At the PBE0+D3(BJ) level, the (100) surface of indium oxide (In2O3) (C2/m) (film thickness 19.3 Å) shows an electron affinity of 4.9 eV. When In2O3 (Ia-3) is measured, the electron affinity is 4.5 eV.

At the DFT-LDA level, the (100) surface of SnSiGe2 (C2/m) (20.5 Å film, hydrogen-capped) (remark: doubtful: it includes the strain energy of another functional's geometry) shows a surface energy relative to the bulk and H2 molecules of 0.191 J/m².

At the PET-MAD-S 1.6+D3(BJ) (machine-learned potential) level, an atomically thin sheet of InGaS2 (remark: doubtful: the cell and its end members may not have kept one structure) shows an energy of mixing from InS and GaS as such sheets of 12.63 meV/atom.

At the WC level, GeSiO4 (Cmmm) shows a theoretical band gap of 3.1 eV.

At the DFT (PBE) level, the (010) surface of gold(III) sulfide (Au2S3) (Fdd2) (film thickness 3.6 Å) shows an electron affinity of 5.7 eV.

At the TPSS level, a neutral vacancy on the Hg sublattice (V(Hg)) in CdHgSTe (P3m1) (36-atom supercell, referenced to the pure elements) (remark: doubtful: it includes the strain energy of another functional's geometry) shows a formation energy of 1.7 eV.

According to DFT (PBE), alpha-lithium oxide(111) (film thickness 16.0 Å) has a surface energy of 0.5 J/m².

At the DFT (PBE) level, the (100) surface of In2GaSb3 (I-4m2) (9.2 Å film) shows an electron affinity of 4.0 eV.

According to DFT (PBEsol), a neutral B interstitial in TiSe (P63/mmc) (36-atom cell) has a density of states within about 0.4 eV of the Fermi level of 0.621 states/eV per atom.

At the PET-OMat-S (machine-learned potential) level, TiHfCN (P4/mmm) shows a shear modulus (Hill average) of 174.4 GPa, a Young's modulus (Hill average) of 422.4 GPa, an elastic constant C11 of 453.7 GPa, an elastic constant C12 of 133.4 GPa, an elastic constant C13 of 113.0 GPa and an elastic constant C33 of 572.3 GPa.

According to DFT-LDA, a sheet of NiPS3 (C2/m) (1 layer) (remark: not the ground state) has a net magnetic moment of 0.0 μB per atom.

At the HSE06 hybrid DFT level, an atomically thin sheet of antimony telluride (Sb2Te3) (R-3m) (3-layer) shows a theoretical band gap of 0.4 eV. As measured, bulk Sb2Te3 (rhombohedral, R-3m) has a band gap of 0.3 eV.